compound	case	method	remark	ionisation energy from the bulk band edge (mean of both faces) [eV]
m-HfO2 (010) slab in vacuum (P21/c, 6 cation layers)	at -1.5% biaxial strain, bare	HSE06 on r2SCAN+rVV10 geometries	this method missed its lab check; the k-mesh can miss a band edge	9.20